| Crystal | Space group | Functional | Result | measured |
|---|---|---|---|---|
| KSbSeS | P-1 | HSE06 | calculated Eg^dir 2.07 eV; calculated Eg^SOC 1.89 eV; calculated SOC-corrected minimum direct gap 1.97 eV | - |
| KGdPdO3 | C2/m | HSE06 | calculated Eg^dir 2.71 eV | - |
| Li4Co5SnO12 | C2/m | HSE06 | calculated Eg^dir 2.81 eV; calculated Eg^SOC 2.77 eV | - |
| C6H4Cl5NSTe2 | P-1 | r²SCAN+rVV10 | calculated Eg^dir 1.31 eV; calculated Eg^SOC 1.25 eV | - |
| C22H16O | P-1 | HSE06 | calculated Eg^dir 2.72 eV; calculated Eg^SOC 2.72 eV | - |
| Cr(NH3)2F3 | C2/m | HSE06 | calculated Eg^dir 5.35 eV | - |
| U2NpN6 | C2/m | r2SCAN | calculated Eg^dir 0.35 eV; calculated Eg^SOC 0.08 eV | - |
| GaCl4 | C2/m | HSE06 | calculated Eg^dir 4.50 eV; calculated Eg^SOC 4.44 eV | - |
| C5H9Br3O2 | P21/m | HSE06 | calculated Eg^dir 4.35 eV; calculated Eg^SOC 4.00 eV | - |
| Ag4P2S7 | C2/c | HSE06 | calculated Eg^dir 2.95 eV; calculated Eg^SOC 2.89 eV | - |
| K2ThP2 | P-3m1 | HSE06 | calculated Eg^dir 1.93 eV; calculated Eg^SOC 1.67 eV; calculated SOC-corrected minimum direct gap 1.91 eV | - |
| MnAsO4 | Cmmm | HSE06 | calculated Eg^dir 3.61 eV | - |
| KAgCoCl6 | C2 | HSE06 | calculated Eg^dir 1.36 eV | - |
| C11H8BrN3O | P-1 | HSE06 | calculated Eg^dir 3.17 eV; calculated Eg^SOC 3.10 eV | - |
| Ba2BiPaO6 | Fm-3m | HSE06 | calculated Eg^dir 3.77 eV; calculated Eg^SOC 3.24 eV; calculated SOC-corrected minimum direct gap 3.54 eV | - |
| BaCa3Ge2 | Pmc21 | r2SCAN | calculated Eg^dir 0.52 eV | - |
| CsUV3O11 | P21/c | r²SCAN+rVV10 | calculated Eg^dir 2.23 eV; calculated Eg^SOC 2.09 eV | - |
| FeH2P3O10 | P21/c | r²SCAN+U | calculated Eg^dir 3.22 eV | - |
| V2(PO4)3 | P21/c | HSE06 | calculated Eg^dir 1.99 eV | - |
| Ba2CaCuFe2F14 | C2/c | HSE06 | calculated Eg^dir 5.18 eV | - |
| La3PuO4Cl4 | Pmm2 | HSE06 | calculated Eg^dir 3.27 eV | - |
| La3FeSiS7 | P63 | HSE06 | calculated Eg^dir 0.97 eV | - |
| Sr2P2Se6 | P21/c | HSE06 | calculated Eg^dir 3.18 eV; calculated Eg^SOC 3.16 eV | - |
| Re4Si7 | Cm | HSE06 | calculated Eg^dir 0.54 eV; calculated Eg^SOC 0.26 eV; calculated SOC-corrected minimum direct gap 0.36 eV | ReSi1.75 (alloy, triclinic, P1): smallest direct gap = 0.36 eV (298 K, optical measurements), band gap = 0.12 eV (298 K, indirect, optical measurements) |